Relaxed structures from a DFT study of the reaction O-SiH2(NHtBu)* + NH3 → O-SiH(NH2)(NHtBu)* + H2 (co-reactant's ligand exchange; following O-H* + SiH2(NHtBu)2 → O-SiH2(NHtBu)* + tBuNH2; the grafted Si is bonded to one O of the surface) on α-cristobalite SiO2(101) with 4.9 single silanols per nm²

They can include metastable forms, forms that only their symmetry keeps from distorting, and reference structures, such as a clean host or a free molecule. Many lattices were held, and may come from another functional. Learned potentials proposed many of the starting structures, and made any amorphous part.

A slab (4 C, 27 H, 1 N, 64 O and 33 Si atoms), relaxed in r2SCAN+rVV10 with the first 40 atoms held:
129
Lattice="12.8567 0 0 -2.0524 12.6918 0 0 0 25" pbc="T T F"
H 7.08 2.814 6
H 3.353 5.987 6
H -0.375 9.16 6
H 8.755 12.333 6
H 1.73 0.184 6.474
H 10.859 3.357 6.474
H 7.132 6.53 6.474
H 3.405 9.703 6.474
O 5.86 1.102 7.332
O 2.133 4.275 7.332
O 11.262 7.448 7.332
O 7.535 10.621 7.332
Si 6.589 2.542 7.355
Si 2.862 5.715 7.355
Si -0.866 8.888 7.355
Si 8.264 12.061 7.355
Si 2.254 0.295 7.843
O 9.267 0.518 7.774
Si 11.383 3.467 7.843
O 5.539 3.691 7.774
Si 7.656 6.64 7.843
O 1.812 6.864 7.774
Si 3.929 9.813 7.843
O 10.941 10.037 7.774
O 0 2.816 7.898
O 9.129 5.989 7.898
O 5.402 9.162 7.898
O 1.675 12.335 7.898
Si 5.232 0.017 8.345
O 2.383 1.84 8.29
Si 1.505 3.19 8.345
O 11.512 5.013 8.29
Si 10.634 6.363 8.345
O 7.785 8.186 8.29
Si 6.907 9.536 8.345
O 4.058 11.358 8.29
O 7.806 2.577 8.414
O 4.078 5.75 8.414
O 0.351 8.923 8.414
O 9.481 12.096 8.414
Si 9.109 1.722 8.847
O 10.409 2.68 8.864
Si 5.378 4.891 8.854
O 6.68 5.848 8.866
Si 1.65 8.066 8.853
O 2.955 9.018 8.867
Si 10.777 11.237 8.852
O -0.773 12.189 8.867
O 5.272 0.633 9.836
O 1.537 3.832 9.824
O 10.669 7.012 9.819
O 6.898 10.159 9.837
O 8.941 1.152 10.347
O 10.534 10.669 10.344
O 5.187 4.309 10.351
O 1.445 7.496 10.352
O 0.114 2.131 11.224
O 9.165 5.361 11.194
Si 9.978 6.761 11.248
O 1.749 11.663 11.246
Si 4.598 0.379 11.278
Si 0.874 3.562 11.264
O 5.46 8.533 11.323
Si 6.261 9.944 11.302
O 3.581 1.597 11.588
O -0.165 4.751 11.604
O 8.97 7.973 11.582
O 5.272 11.17 11.659
Si 9.426 1.4 11.871
Si 5.659 4.513 11.889
Si 1.909 7.688 11.891
Si 11.055 10.844 11.867
O -0.333 10.203 12.009
O 10.885 0.77 12.143
O 7.138 3.914 12.134
O 3.378 7.062 12.127
O 9.553 2.971 12.226
Si 8.681 4.323 12.348
O 5.763 6.081 12.263
O 2.03 9.243 12.311
O -1.664 12.403 12.274
O 5.742 0.406 12.426
Si 12.442 1.108 12.375
O 2.033 3.585 12.395
O 11.127 6.741 12.387
Si 4.916 7.449 12.403
O 7.444 9.958 12.404
Si 1.185 10.627 12.37
Si 3.351 2.709 12.744
Si -0.406 5.881 12.741
O 8.35 0.667 12.82
O 4.618 3.714 12.838
O 0.859 6.884 12.828
Si 8.75 9.074 12.753
O 10.03 10.06 12.846
Si 5.065 12.318 12.783
O -0.17 1.808 13.829
O 8.911 5.026 13.804
O 1.326 11.324 13.82
O 5.054 8.056 13.911
H 9.819 4.984 14.14
H 0.742 1.767 14.155
O 3.008 1.963 14.152
O -0.75 5.162 14.164
H 8.693 7.404 14.243
H 5.955 8.227 14.22
O 8.413 8.324 14.158
O 4.958 11.65 14.241
H 3.341 1.061 14.261
H -0.404 4.271 14.298
H 1.961 10.846 14.451
H 3.598 9.432 14.836
H 1.899 7.745 15.256
H 0.673 9.024 15.312
N 3.134 10.118 15.436
Si 4.16 11.502 15.653
H 5.373 0.004 15.906
C 1.403 8.47 15.908
C 2.426 9.412 16.54
H 0.865 7.913 16.68
H 5.162 11.367 16.736
H 3.945 7.88 16.75
H 1.033 11.058 16.801
C 3.419 8.605 17.379
C 1.721 10.456 17.401
H 4.162 9.256 17.848
H 2.439 11.128 17.886
H 2.899 8.056 18.169
H 1.149 9.965 18.191

A slab (4 C, 27 H, 1 N, 64 O and 33 Si atoms), relaxed in r2SCAN+rVV10 with the first 40 atoms held:
129
Lattice="12.8567 0 0 -2.0524 12.6918 0 0 0 27.5" pbc="T T F"
H 7.08 2.814 6
H 3.353 5.987 6
H -0.375 9.16 6
H 8.755 12.333 6
H 1.73 0.184 6.474
H 10.859 3.357 6.474
H 7.132 6.53 6.474
H 3.405 9.703 6.474
O 5.86 1.102 7.332
O 2.133 4.275 7.332
O 11.262 7.448 7.332
O 7.535 10.621 7.332
Si 6.589 2.542 7.355
Si 2.862 5.715 7.355
Si -0.866 8.888 7.355
Si 8.264 12.061 7.355
Si 2.254 0.295 7.843
O 9.267 0.518 7.773
Si 11.383 3.467 7.843
O 5.539 3.691 7.773
Si 7.656 6.64 7.843
O 1.812 6.864 7.773
Si 3.929 9.813 7.843
O 10.941 10.037 7.773
O 0 2.816 7.898
O 9.129 5.989 7.898
O 5.402 9.162 7.898
O 1.675 12.335 7.898
Si 5.232 0.017 8.345
O 2.383 1.84 8.29
Si 1.505 3.19 8.345
O 11.512 5.013 8.29
Si 10.634 6.363 8.345
O 7.785 8.186 8.29
Si 6.907 9.536 8.345
O 4.058 11.358 8.29
O 7.806 2.577 8.414
O 4.078 5.75 8.414
O 0.351 8.923 8.414
O 9.481 12.096 8.414
Si 9.109 1.722 8.847
O 10.409 2.679 8.864
Si 5.378 4.891 8.854
O 6.679 5.848 8.866
Si 1.65 8.066 8.853
O 2.956 9.018 8.868
Si 10.776 11.237 8.852
O -0.773 12.188 8.867
O 5.273 0.633 9.836
O 1.539 3.832 9.824
O 10.672 7.01 9.82
O 6.902 10.159 9.836
O 8.94 1.152 10.347
O 5.184 4.306 10.349
O 10.532 10.669 10.343
O 1.443 7.495 10.351
O 0.121 2.127 11.226
O 9.171 5.357 11.197
O 1.752 11.659 11.24
Si 4.601 0.375 11.278
Si 0.88 3.559 11.266
Si 9.984 6.757 11.25
O 5.465 8.528 11.317
Si 6.266 9.939 11.302
O 3.583 1.591 11.592
O -0.161 4.747 11.606
O 8.976 7.968 11.588
O 5.276 11.163 11.66
Si 9.428 1.397 11.871
Si 5.66 4.509 11.886
Si 1.911 7.687 11.889
Si 11.056 10.842 11.866
O -0.332 10.199 12.002
O 10.888 0.767 12.138
O 7.14 3.91 12.127
O 3.381 7.06 12.117
O 9.555 2.967 12.231
Si 8.681 4.319 12.347
O 5.765 6.076 12.261
O 2.032 9.241 12.309
O -1.661 12.401 12.273
O 5.747 0.399 12.425
Si 12.444 1.105 12.374
O 2.039 3.583 12.395
O 11.133 6.736 12.39
Si 4.919 7.445 12.396
O 7.447 9.952 12.404
Si 1.185 10.625 12.365
Si 3.355 2.704 12.747
Si -0.4 5.876 12.744
O 8.354 0.661 12.82
O 4.622 3.709 12.839
O 0.864 6.881 12.828
Si 8.755 9.071 12.757
O 10.033 10.059 12.849
Si 5.07 12.313 12.783
O -0.171 1.804 13.83
O 8.903 5.023 13.805
O 1.324 11.324 13.814
O 5.054 8.054 13.903
H 9.808 4.975 14.149
H 0.74 1.763 14.158
O 3.012 1.96 14.156
O -0.737 5.157 14.168
H 8.693 7.402 14.247
H 5.954 8.224 14.215
O 8.419 8.324 14.164
O 4.963 11.647 14.242
H 3.336 1.054 14.26
H -0.403 4.26 14.294
H 1.96 10.844 14.444
H 3.595 9.427 14.811
H 1.896 7.73 15.227
H 0.669 9.009 15.285
N 3.129 10.109 15.415
Si 4.156 11.49 15.647
C 1.401 8.455 15.88
H 3.317 12.684 15.903
C 2.423 9.395 16.514
H 0.863 7.896 16.651
H 3.939 7.86 16.712
H 5.152 11.345 16.735
H 1.029 11.037 16.786
C 3.418 8.583 17.346
C 1.718 10.432 17.383
H 4.164 9.232 17.812
H 2.435 11.103 17.869
H 2.902 8.033 18.137
H 1.147 9.937 18.171

A slab (4 C, 30 H, 2 N, 64 O and 33 Si atoms), relaxed in r2SCAN+rVV10 with the first 40 atoms held:
133
Lattice="12.8567 0 0 -2.0524 12.6918 0 0 0 27.5" pbc="T T F"
H 7.08 2.814 6
H 3.353 5.987 6
H -0.375 9.16 6
H 8.755 12.333 6
H 1.73 0.184 6.474
H 10.859 3.357 6.474
H 7.132 6.53 6.474
H 3.405 9.703 6.474
O 5.86 1.102 7.332
O 2.133 4.275 7.332
O 11.262 7.448 7.332
O 7.535 10.621 7.332
Si 6.589 2.542 7.355
Si 2.862 5.715 7.355
Si -0.866 8.888 7.355
Si 8.264 12.061 7.355
Si 2.254 0.294 7.843
O 9.266 0.518 7.774
Si 11.383 3.467 7.843
O 5.539 3.691 7.774
Si 7.656 6.64 7.843
O 1.812 6.864 7.774
Si 3.929 9.813 7.843
O 10.942 10.037 7.774
O 0 2.816 7.898
O 9.129 5.989 7.898
O 5.402 9.162 7.898
O 1.675 12.335 7.898
Si 5.232 0.017 8.345
O 2.383 1.84 8.29
Si 1.505 3.19 8.345
O 11.512 5.013 8.29
Si 10.634 6.363 8.345
O 7.785 8.186 8.29
Si 6.907 9.536 8.345
O 4.058 11.358 8.29
O 7.806 2.577 8.414
O 4.078 5.75 8.414
O 0.351 8.923 8.414
O 9.48 12.096 8.414
Si 9.11 1.723 8.847
Si 10.78 11.239 8.849
O 10.409 2.681 8.864
Si 5.376 4.886 8.85
O 6.675 5.849 8.868
Si 1.647 8.067 8.854
O 2.958 9.012 8.869
O -0.772 12.191 8.868
O 5.296 0.651 9.822
O 1.559 3.841 9.819
O 10.672 7.015 9.821
O 6.864 10.131 9.862
O 8.957 1.146 10.345
O 5.186 4.235 10.318
O 10.561 10.669 10.344
O 1.4 7.526 10.356
O 0.17 2.108 11.2
O 9.21 5.34 11.198
O 1.902 11.581 11.221
Si 4.662 0.346 11.269
Si 0.924 3.539 11.264
Si 10.025 6.737 11.267
O 5.518 8.509 11.448
Si 6.303 9.923 11.369
O 3.572 1.5 11.591
O -0.122 4.711 11.631
O 9.017 7.935 11.655
Si 5.702 4.407 11.842
Si -1.718 10.846 11.846
O 5.324 11.129 11.821
Si 9.484 1.386 11.857
O 3.417 6.986 11.946
Si 1.948 7.647 11.873
O -0.245 10.207 11.955
O 10.943 0.737 12.097
O 7.192 3.818 12.051
O 9.636 2.956 12.213
O 5.813 5.975 12.189
Si 12.493 1.09 12.349
Si 8.714 4.277 12.322
O -1.585 12.4 12.265
O 5.816 0.446 12.391
O 2.093 3.544 12.385
O 11.195 6.713 12.384
Si 4.941 7.312 12.384
O 2.08 9.184 12.38
O 7.539 9.958 12.421
Si 1.275 10.595 12.354
Si 3.387 2.634 12.734
O 8.429 0.672 12.833
O 4.682 3.605 12.812
Si -0.348 5.848 12.762
O 0.932 6.835 12.844
Si 8.853 9.085 12.78
O 10.134 10.064 12.846
Si 5.109 12.366 12.863
O -0.141 1.794 13.807
O 8.867 4.974 13.792
O 1.356 11.393 13.763
O 5.06 7.668 13.96
H 0.773 1.765 14.133
O 3.043 1.89 14.145
H 4.637 8.551 14.139
H 3.297 0.955 14.181
H 9.765 4.97 14.153
O -0.69 5.142 14.19
H 4.255 9.788 14.235
H -0.404 4.225 14.292
H 8.53 7.467 14.273
O 8.619 8.428 14.255
O 4.937 11.95 14.403
H 1.905 11.029 14.518
H 6.721 9.553 15.013
Si 4.467 10.733 15.424
H 2.527 9.42 15.49
N 6.071 9.576 15.805
H 5.824 8.595 15.938
N 2.807 10.325 15.86
H 0.136 10.506 16.062
H 1.457 12.608 16.401
H 6.585 9.898 16.62
H 4.809 11.466 16.685
H 0.677 8.977 16.782
C 0.638 10.063 16.926
C 2.044 10.639 17.096
C 1.958 12.155 17.261
H 2.95 12.601 17.357
H 0.033 10.26 17.815
H 2.79 8.922 18.196
H 1.382 12.405 18.156
C 2.711 10.007 18.321
H 3.713 10.417 18.469
H 2.127 10.2 19.226

A slab (4 C, 30 H, 2 N, 64 O and 33 Si atoms), relaxed in r2SCAN+rVV10 with the first 40 atoms held:
133
Lattice="12.8567 0 0 -2.0524 12.6918 0 0 0 27.5" pbc="T T F"
H 7.08 2.814 6
H 3.353 5.987 6
H -0.375 9.16 6
H 8.755 12.333 6
H 1.73 0.184 6.474
H 10.859 3.357 6.474
H 7.132 6.53 6.474
H 3.405 9.703 6.474
O 5.86 1.102 7.332
O 2.133 4.275 7.332
O 11.262 7.448 7.332
O 7.535 10.621 7.332
Si 6.589 2.542 7.355
Si 2.862 5.715 7.355
Si -0.866 8.888 7.355
Si 8.264 12.061 7.355
Si 2.254 0.294 7.843
O 9.266 0.518 7.774
Si 11.383 3.467 7.843
O 5.539 3.691 7.774
Si 7.656 6.64 7.843
O 1.812 6.864 7.774
Si 3.929 9.813 7.843
O 10.942 10.037 7.774
O 0 2.816 7.898
O 9.129 5.989 7.898
O 5.402 9.162 7.898
O 1.675 12.335 7.898
Si 5.232 0.017 8.345
O 2.383 1.84 8.29
Si 1.505 3.19 8.345
O 11.512 5.013 8.29
Si 10.634 6.363 8.345
O 7.785 8.186 8.29
Si 6.907 9.536 8.345
O 4.058 11.358 8.29
O 7.806 2.577 8.414
O 4.078 5.75 8.414
O 0.351 8.923 8.414
O 9.48 12.096 8.414
Si 9.109 1.725 8.846
O 10.411 2.679 8.863
Si 5.376 4.889 8.852
O 6.677 5.85 8.865
Si 1.644 8.059 8.853
O 2.953 9.013 8.871
Si 10.778 11.24 8.853
O -0.77 12.188 8.867
O 5.284 0.636 9.834
O 1.567 3.853 9.81
O 10.683 7.03 9.812
O 6.888 10.115 9.865
O 5.191 4.272 10.333
O 1.39 7.451 10.327
O 8.949 1.165 10.351
O 10.539 10.709 10.361
O 0.168 2.112 11.167
Si 0.907 3.55 11.24
O 9.153 5.417 11.182
Si 4.661 0.357 11.293
Si 10.017 6.783 11.252
O 1.906 11.591 11.279
Si 6.346 9.969 11.381
O 5.505 8.596 11.547
O 3.589 1.525 11.623
O -0.174 4.694 11.585
O 9.044 8.013 11.62
O 5.441 11.265 11.749
Si 9.475 1.47 11.852
Si 5.683 4.487 11.862
Si 1.907 7.589 11.855
Si -1.755 10.902 11.869
O 3.406 7.011 11.96
O -0.283 10.285 11.975
O 10.92 0.807 12.117
O 7.17 3.89 12.093
O 9.634 3.046 12.16
O 5.787 6.056 12.209
Si 8.696 4.352 12.318
O 1.938 9.128 12.311
O -1.624 12.451 12.305
O 5.818 0.452 12.42
Si 12.473 1.148 12.351
O 2.068 3.567 12.368
O 11.179 6.717 12.375
O 7.565 9.998 12.443
Si 1.246 10.58 12.373
Si 4.9 7.388 12.461
Si 3.377 2.686 12.735
Si -0.39 5.809 12.739
O 4.655 3.674 12.818
O 0.919 6.751 12.832
Si 8.868 9.108 12.798
Si 5.157 12.436 12.841
O 8.411 0.814 12.863
H 4.063 10.124 12.919
O 10.127 10.113 12.885
H 3.765 9.77 13.49
O -0.156 1.903 13.785
O 8.894 5.033 13.789
O 1.394 11.272 13.834
O 4.874 7.708 14.037
H 0.754 1.869 14.12
H 9.804 5.029 14.124
O -0.761 5.068 14.143
O 3.016 1.977 14.163
H -0.508 4.137 14.211
H 8.556 7.436 14.248
O 8.663 8.396 14.242
H 3.334 1.07 14.268
O 5.021 11.917 14.355
H 5.366 8.457 14.458
H 2.081 10.933 14.463
H 6.892 9.957 15.172
H 3.274 9.31 15.428
N 5.974 9.735 15.544
Si 4.811 11.009 15.677
H 0.595 9.792 15.842
N 3.243 10.266 15.782
H 6.096 9.132 16.349
H 1.353 12.116 16.393
H 1.463 8.387 16.492
C 1.155 9.417 16.702
H 4.982 11.902 16.839
C 2.369 10.298 16.994
C 1.918 11.734 17.248
H 2.768 12.396 17.43
H 0.486 9.397 17.566
H 3.455 8.727 18.027
H 1.27 11.773 18.127
C 3.113 9.749 18.215
H 3.981 10.369 18.459
H 2.46 9.731 19.092

A slab (4 C, 30 H, 2 N, 64 O and 33 Si atoms), relaxed in r2SCAN+rVV10 with the first 40 atoms held:
133
Lattice="12.8567 0 0 -2.0524 12.6918 0 0 0 27.5" pbc="T T F"
H 7.08 2.814 6
H 3.353 5.987 6
H -0.375 9.16 6
H 8.755 12.333 6
H 1.73 0.184 6.474
H 10.859 3.357 6.474
H 7.132 6.53 6.474
H 3.405 9.703 6.474
O 5.86 1.102 7.332
O 2.133 4.275 7.332
O 11.262 7.448 7.332
O 7.535 10.621 7.332
Si 6.589 2.542 7.355
Si 2.862 5.715 7.355
Si -0.866 8.888 7.355
Si 8.264 12.061 7.355
Si 2.254 0.295 7.843
O 9.267 0.518 7.773
Si 11.383 3.467 7.843
O 5.539 3.691 7.773
Si 7.656 6.64 7.843
O 1.812 6.864 7.773
Si 3.929 9.813 7.843
O 10.941 10.037 7.773
O 0 2.816 7.898
O 9.129 5.989 7.898
O 5.402 9.162 7.898
O 1.675 12.335 7.898
Si 5.232 0.017 8.345
O 2.383 1.84 8.29
Si 1.505 3.19 8.345
O 11.512 5.013 8.29
Si 10.634 6.363 8.345
O 7.785 8.186 8.29
Si 6.907 9.536 8.345
O 4.058 11.358 8.29
O 7.806 2.577 8.414
O 4.078 5.75 8.414
O 0.351 8.923 8.414
O 9.481 12.096 8.414
Si 9.109 1.723 8.848
Si 1.645 8.065 8.85
Si 10.779 11.239 8.848
O 10.409 2.679 8.864
Si 5.377 4.892 8.856
O 6.681 5.846 8.866
O 2.955 9.013 8.868
O -0.772 12.191 8.866
O 5.284 0.637 9.834
O 1.553 3.837 9.821
O 10.689 7 9.823
O 6.904 10.119 9.858
O 1.377 7.496 10.336
O 10.547 10.674 10.34
O 8.942 1.158 10.351
O 5.185 4.317 10.357
O 0.137 2.117 11.196
O 9.182 5.355 11.207
O 1.822 11.613 11.234
Si 4.636 0.348 11.281
Si 0.897 3.545 11.258
Si 10.009 6.749 11.254
Si 6.296 9.896 11.343
O 5.469 8.506 11.378
O 3.591 1.539 11.61
O -0.152 4.721 11.61
O 9.018 7.97 11.589
O 5.326 11.14 11.701
Si 9.445 1.392 11.872
Si 5.657 4.5 11.896
O 3.377 6.986 11.949
Si 1.912 7.644 11.854
Si 11.099 10.854 11.851
O -0.292 10.203 11.972
O 10.909 0.765 12.12
O 7.144 3.903 12.122
O 9.566 2.964 12.243
Si 8.683 4.31 12.343
O 5.752 6.051 12.332
O 2.055 9.189 12.31
O -1.619 12.413 12.262
O 5.787 0.389 12.42
Si 12.466 1.103 12.354
O 2.055 3.551 12.389
O 11.153 6.711 12.399
Si 4.867 7.412 12.42
O 7.488 9.904 12.441
Si 1.231 10.587 12.353
Si 3.365 2.667 12.749
O 8.387 0.655 12.835
O 4.637 3.665 12.841
Si -0.381 5.847 12.75
O 0.89 6.842 12.829
Si 8.828 9.067 12.77
O 10.077 10.09 12.84
Si 5.104 12.301 12.804
O -0.157 1.817 13.806
O 8.887 5.013 13.815
O 1.362 11.289 13.804
O 4.863 7.993 13.922
H 0.752 1.77 14.14
H 8.9 7.351 14.149
O 3.018 1.934 14.166
H 9.791 4.955 14.161
O -0.72 5.12 14.172
O 8.683 8.291 14.194
H 3.322 1.02 14.259
H -0.412 4.209 14.269
O 4.983 11.67 14.275
H 1.996 10.812 14.438
H 5.459 7.518 14.6
H 3.632 9.402 14.801
H 6.981 6.011 15.146
H 1.866 7.749 15.163
H 0.661 9.038 15.325
N 3.161 10.076 15.416
N 6.52 6.787 15.614
Si 4.183 11.456 15.672
H 7.228 7.5 15.763
C 1.404 8.446 15.867
H 3.339 12.638 15.972
H 6.2 6.456 16.517
C 2.464 9.342 16.506
H 3.926 7.752 16.6
H 0.886 7.86 16.631
H 5.184 11.289 16.754
H 1.12 11.005 16.884
C 3.461 8.475 17.278
C 1.805 10.356 17.437
H 4.25 9.087 17.726
H 2.55 10.985 17.939
H 2.958 7.923 18.077
H 1.237 9.839 18.213

A slab (4 C, 30 H, 2 N, 64 O and 33 Si atoms), relaxed in r2SCAN+rVV10 with the first 40 atoms held:
133
Lattice="12.8567 0 0 -2.0524 12.6918 0 0 0 27.5" pbc="T T F"
H 7.08 2.814 6
H 3.353 5.987 6
H -0.375 9.16 6
H 8.755 12.333 6
H 1.73 0.184 6.474
H 10.859 3.357 6.474
H 7.132 6.53 6.474
H 3.405 9.703 6.474
O 5.86 1.102 7.332
O 2.133 4.275 7.332
O 11.262 7.448 7.332
O 7.535 10.621 7.332
Si 6.589 2.542 7.355
Si 2.862 5.715 7.355
Si -0.866 8.888 7.355
Si 8.264 12.061 7.355
Si 2.254 0.295 7.843
O 9.267 0.518 7.773
Si 11.383 3.467 7.843
O 5.539 3.691 7.773
Si 7.656 6.64 7.843
O 1.812 6.864 7.773
Si 3.929 9.813 7.843
O 10.941 10.037 7.773
O 0 2.816 7.898
O 9.129 5.989 7.898
O 5.402 9.162 7.898
O 1.675 12.335 7.898
Si 5.232 0.017 8.345
O 2.383 1.84 8.29
Si 1.505 3.19 8.345
O 11.512 5.013 8.29
Si 10.634 6.363 8.345
O 7.785 8.186 8.29
Si 6.907 9.536 8.345
O 4.058 11.358 8.29
O 7.806 2.577 8.414
O 4.078 5.75 8.414
O 0.351 8.923 8.414
O 9.481 12.096 8.414
Si 9.108 1.723 8.849
Si 10.778 11.239 8.847
O 10.41 2.677 8.865
Si 5.377 4.893 8.861
O 6.683 5.845 8.865
Si 1.644 8.065 8.85
O 2.956 9.011 8.869
O -0.772 12.19 8.867
O 5.291 0.636 9.833
O 1.551 3.832 9.823
O 10.701 7.002 9.819
O 6.908 10.11 9.863
O 1.363 7.504 10.337
O 10.537 10.674 10.338
O 8.937 1.159 10.354
O 5.187 4.342 10.372
O 0.138 2.105 11.198
O 9.207 5.327 11.184
Si 10.019 6.729 11.244
O 1.824 11.596 11.205
Si 4.636 0.332 11.273
Si 0.899 3.534 11.26
Si 6.303 9.866 11.345
O 5.498 8.465 11.378
O 3.589 1.518 11.605
O -0.149 4.708 11.618
O 9.011 7.942 11.57
O 5.324 11.101 11.708
Si 11.091 10.845 11.847
Si 9.434 1.381 11.879
Si 5.652 4.507 11.919
O 3.368 6.985 11.925
Si 1.904 7.645 11.853
O -0.298 10.198 11.958
O 10.902 0.76 12.123
O 7.146 3.925 12.126
O 9.547 2.948 12.267
Si 8.69 4.313 12.344
O 2.042 9.188 12.323
Si 1.223 10.589 12.335
O -1.633 12.4 12.272
O 5.784 0.355 12.417
Si 12.459 1.096 12.356
O 2.059 3.535 12.388
O 5.722 6.048 12.398
O 11.16 6.706 12.39
Si 4.843 7.413 12.436
O 7.491 9.868 12.452
Si 3.366 2.645 12.747
O 8.382 0.621 12.834
O 4.64 3.637 12.842
Si -0.379 5.841 12.752
O 0.891 6.836 12.832
Si 8.839 9.031 12.755
O 10.079 10.062 12.835
Si 5.099 12.268 12.803
O -0.162 1.811 13.808
O 8.918 5.051 13.792
O 1.343 11.328 13.77
O 4.722 8.051 13.904
H 0.75 1.771 14.135
H 9.824 4.996 14.132
H 8.779 7.27 14.101
H 3.282 0.968 14.214
O 3.016 1.899 14.156
O -0.722 5.12 14.175
O 8.728 8.235 14.174
H -0.424 4.206 14.273
O 4.97 11.631 14.275
H 1.965 10.863 14.424
H 5.41 8.002 14.658
H 3.5 9.396 14.809
H 1.741 7.799 15.186
H 0.564 9.124 15.224
N 3.082 10.102 15.428
H 7.312 8.314 15.563
Si 4.188 11.413 15.681
C 1.257 8.536 15.833
N 6.4 8.048 15.935
H 3.431 12.629 16.057
H 6.504 7.151 16.396
C 2.3 9.429 16.502
H 0.678 7.994 16.585
H 6.129 8.725 16.64
H 0.986 11.141 16.733
H 5.217 11.144 16.721
H 3.718 7.811 16.757
C 3.217 8.565 17.372
C 1.614 10.495 17.353
H 3.977 9.176 17.87
H 2.342 11.122 17.878
H 2.641 8.048 18.144
H 0.982 10.021 18.107

A slab (4 C, 30 H, 2 N, 64 O and 33 Si atoms), relaxed in r2SCAN+rVV10 with the first 40 atoms held:
133
Lattice="12.8567 0 0 -2.0524 12.6918 0 0 0 27.5" pbc="T T F"
H 7.08 2.814 6
H 3.353 5.987 6
H -0.375 9.16 6
H 8.755 12.333 6
H 1.73 0.184 6.474
H 10.859 3.357 6.474
H 7.132 6.53 6.474
H 3.405 9.703 6.474
O 5.86 1.102 7.332
O 2.133 4.275 7.332
O 11.262 7.448 7.332
O 7.535 10.621 7.332
Si 6.589 2.542 7.355
Si 2.862 5.715 7.355
Si -0.866 8.888 7.355
Si 8.264 12.061 7.355
Si 2.254 0.295 7.843
O 9.267 0.518 7.773
Si 11.383 3.467 7.843
O 5.539 3.691 7.773
Si 7.656 6.64 7.843
O 1.812 6.864 7.773
Si 3.929 9.813 7.843
O 10.941 10.037 7.773
O 0 2.816 7.898
O 9.129 5.989 7.898
O 5.402 9.162 7.898
O 1.675 12.335 7.898
Si 5.232 0.017 8.345
O 2.383 1.84 8.29
Si 1.505 3.19 8.345
O 11.512 5.013 8.29
Si 10.634 6.363 8.345
O 7.785 8.186 8.29
Si 6.907 9.536 8.345
O 4.058 11.358 8.29
O 7.806 2.577 8.414
O 4.078 5.75 8.414
O 0.351 8.923 8.414
O 9.481 12.096 8.414
Si 9.107 1.723 8.847
Si 1.654 8.07 8.842
O 10.411 2.675 8.865
Si 5.374 4.89 8.851
O 6.679 5.844 8.867
O 2.956 9.024 8.866
Si 10.776 11.236 8.853
O -0.775 12.189 8.867
O 5.281 0.64 9.833
O 1.521 3.812 9.838
O 10.699 6.979 9.835
O 6.916 10.162 9.836
O 8.922 1.155 10.345
O 5.13 4.307 10.337
O 1.475 7.491 10.336
O 10.539 10.651 10.34
O 9.194 5.32 11.202
O 1.742 11.674 11.222
Si 4.613 0.375 11.274
O 0.143 2.13 11.306
Si 0.898 3.563 11.303
Si 10.016 6.707 11.269
O 5.531 8.488 11.304
Si 6.306 9.913 11.307
O 3.602 1.59 11.607
O 9.012 7.93 11.585
O -0.119 4.762 11.669
O 5.295 11.114 11.686
Si 9.424 1.381 11.866
Si 5.68 4.471 11.851
Si 1.978 7.713 11.854
Si 11.074 10.811 11.861
O 7.148 3.825 11.969
O -0.306 10.175 11.986
O 10.883 0.727 12.089
O 3.434 7.062 12.096
O 9.553 2.936 12.274
Si 8.657 4.289 12.342
O 5.813 6.033 12.251
O 2.104 9.271 12.258
Si 1.207 10.621 12.339
O -1.654 12.371 12.266
O 5.76 0.365 12.419
Si 12.429 1.061 12.389
O 2.078 3.594 12.414
O 11.15 6.685 12.431
Si 4.981 7.409 12.383
O 7.492 9.92 12.406
O 8.367 0.626 12.823
Si 3.386 2.703 12.761
O 4.664 3.692 12.848
Si -0.328 5.926 12.779
O 0.919 6.952 12.802
Si 8.791 9.023 12.759
Si 5.082 12.281 12.787
O 10.07 10.015 12.853
O 8.771 5.006 13.78
O 1.34 11.301 13.801
O 12.571 1.675 13.894
O 5.117 8.016 13.893
H 0.62 1.763 14.221
O 3.049 1.969 14.178
H 8.696 7.313 14.191
H 6.021 8.161 14.208
O 8.461 8.253 14.155
H 3.352 1.055 14.272
O -0.462 5.314 14.285
O 4.968 11.639 14.258
H 1.965 10.814 14.426
H 9.295 4.472 14.482
H 0.378 5.05 14.671
H 3.634 9.4 14.808
H 10.817 2.957 14.931
H 1.918 7.704 15.198
H 0.692 8.976 15.308
N 3.158 10.067 15.421
N 10.27 3.625 15.471
Si 4.152 11.471 15.652
H 10.931 4.314 15.812
C 1.432 8.409 15.879
H 3.286 12.647 15.903
H 9.868 3.135 16.262
C 2.467 9.335 16.515
H 0.906 7.834 16.647
H 3.984 7.793 16.659
H 1.082 10.975 16.844
H 5.141 11.36 16.752
C 3.474 8.506 17.315
C 1.777 10.355 17.417
H 4.23 9.145 17.78
H 2.505 11.012 17.908
H 2.97 7.942 18.106
H 1.216 9.844 18.203
